Calculated properties

| compound | case | method | remark | core-level Ru 3d5/2 binding energy (from the Fermi level, calibrated to one measured line) [eV] | core-level Ru 3d5/2 binding-energy shift (relative to the substrate's own line) [eV] |
|---|---|---|---|---|---|
| bare Ru(0001) | surface Ru atom (bonded to 9 Ru, and to C of the adsorbate; 0.1 Å above the adsorbate-free surface's top heavy atom) beside reacted EtI (split into C2H5 (on Ru) and I (on Ru)), coverage 0.99 per nm² | RPBE ΔSCF on r²SCAN+rVV10 geometries | its lab check passed, but had no case like this; other products may be lower | 279.69 | -0.31 |